Calculated properties

When the reaction AlMe2(OiPr) → AlC4H10O* + CH3* (AlMe2(OiPr) = isopropoxodimethylaluminium) at a full inhibitor layer of aniline (bound by aniline → C6H6N* + ½ H2; 2.7 per nm²) on clean W(110) (simulation cell cross-section 1.48 nm²) is calculated with r²SCAN+rVV10 (remark: an unconfirmed saddle; the inhibitors move aside, over an unknown barrier), the reacting Al-C distance at the transition state is 2.15 Å, the reacting Al-W distance at the transition state is 3.15 Å and the reacting C-W distance at the transition state is 2.91 Å.